Calculated properties

the H adatom on Cl-precovered, Si-terminated TaSi2(10-12) (9.2 Cl/nm²) (surface cell area 1.53 nm²) was studied in rev-vdW-DF2 (remark: the surface itself rearranges; the layer has a lower arrangement that the search missed; may include a further rebuilding of the surface; the layer is metastable), where its shortest bond from adsorbate H to surface Si equals 1.61 Å and its shortest bond from adsorbate H to surface Ta equals 1.87 Å.